Computed values

4H-SiC in P63mc, No. 186, (10-10) surface, H-passivated thin film, t = 5.3 Å by PBEsol+D3 -> surface energy relative to the bulk and H2 molecules 0.073 J/m²
zinc-blende Si0.5Ge0.5, (110) surface, H-passivated thin film, t = 9.8 Å by GGA-PBE (remark: doubtful: it includes the strain energy of another functional's geometry) -> surface energy relative to the bulk and H2 molecules 0.255 J/m²
Si, (110) surface, H-passivated thin film, t = 15.5 Å by MACE-MPA-0 (machine-learned potential) -> surface energy relative to the bulk and H2 molecules 0.021 J/m²
diamond-cubic Ge in Fd-3m, (111) surface, 16.4 Å film, hydrogen-capped by PET-OMat-S (machine-learned potential) -> surface energy relative to the bulk and H2 molecules 0.217 J/m²
SnGe in F-43m, (110) surface, 8.6 Å film, hydrogen-capped by MACE-MPA-0 (machine-learned potential) -> surface energy relative to the bulk and H2 molecules 0.374 J/m²
ordered Sn0.25Ge0.75 in R3m, No. 160, (11-20) surface, H-passivated thin film, t = 8.3 Å by SevenNet-l3i5 (machine-learned potential) -> surface energy relative to the bulk and H2 molecules 0.525 J/m²